First-principles data

When S_Si at the extrinsic Frank partial in Si (#227) (Burgers vector 1/3⟨111⟩, line along ⟨110⟩, fault plane (111), core structure: 5/7 ring, with every atom fourfold, one defect per 15.4 Å of line) is calculated with DFT-r2SCAN, the S nearest-neighbour distance at the dislocation core (q = 0) is 2.20 Å, the net atomic charge of S at the dislocation core from Löwdin population analysis, charge state 0 is -0.21 e, the distance r from the core center, most stable site, charge state 0 is 0.6 Å and the percentage excess in Voronoi volume, in the pristine core, at its preferred site in charge state 0 is -2.9 %.
We ran DFT-PBEsol on S_W at the 71° mixed 1/2⟨111⟩ dislocation in W (#229) (Burgers vector 1/2⟨111⟩, line along ⟨111⟩, glide plane (110), one defect per 8.2 Å of line) and found that its distance between S and its closest neighboring atom in the bulk is 2.48 Å and its Lowdin charge of S, bulk is 0.04 e.
When S on Sb's site at the Sb core of the 30° Shockley partial in AlSb (F-43m) (Burgers vector 1/6⟨112⟩, line along ⟨110⟩, glide plane (111), core structure: glide set, with its core atoms paired along the line, one defect per 17.5 Å of line) is calculated with DFT-r2SCAN, the d_min(S–X) in bulk, X = any neighboring atom, charge state +1 is 2.53 Å and the Löwdin partial charge of S in the bulk for the +1 charge state is -0.25 e.